{"formula": "monoclinic Ga3In3Sb2As4", "sg": "Cm", "xc": "PET-MAD-S 1.6 (machine-learned potential)", "longitudinal wave velocity of the polycrystalline aggregate [km/s]": 4.065, "S-wave velocity of the polycrystalline material [km/s]": 2.275, "θD from the mean sound velocity [K]": 249.4}